First-principles data

Q: What does harmonic transition-state theory on RPBE//rev-vdW-DF2 give for CH₃OH* → CH₃O* + H* on Ru(10-15) already carrying 8.9 × 10¹⁴ CO/cm² (supercell area of 1.35 nm²) (remark: the layer rearranges into a higher form than its reference, and a lower one may exist; the search may have missed a lower arrangement of the layer; the reactant is unbound in this method, so this means little)?
A: The lg(k_fwd/s⁻¹) at 200 °C is 8.9, the lg(k_fwd/s⁻¹) at 300 °C is 9.7 and the lg(k_fwd/s⁻¹) at 400 °C is 10.2.